Calculated properties

| Compound | Symmetry | Method | Remark | Result |
|---|---|---|---|---|
| Pb2ZrTiO6(100) [perovskite (110)] on top of Si(100) | - | r²SCAN+rVV10 with HSE06 band edges | this method missed its lab check | conduction offset (film less substrate) -0.20 eV |
| tetragonal Ti2MnGa | P4/mmm, tetragonal | DFT-r2SCAN | - | Curie temperature 1020 K; mean field temperature 1260 K; Curie Weiss temperature 1260 K; magnon bandwidth 280 meV |